r2SCAN gives SrPbTi2O6 [Imm2] (+3% uniaxial strain along [001], other dimensions held) an electron effective mass m* of 0.88 m0. PBEsol gives CdPbSeTe [#156] an electron effective mass m* of 0.33 m0. PBEsol gives BaSrZr2O6 [Imm2] an electron effective mass m* of 0.63 m0. PBE gives LaYNb2O8 [C2] (remark: doubtful) an electron effective mass m* of 1.39 m0. WC gives CdGa2GeN4 [#82] an electron effective mass m* of 0.13 m0. PBE gives GeSi2O6 [#5] (+1.5% biaxial strain in the (100) plane) an electron effective mass m* of 0.55 m0. r2SCAN gives Sc3GaAl2N6 [#38] (-1.2% biaxial strain in the (100) plane) an electron effective mass m* of 0.64 m0. PBE gives La5YO9 [#156] (+6.75% shear strain between [0001] and [1-100]) (remark: doubtful) an electron effective mass m* of 1.88 m0.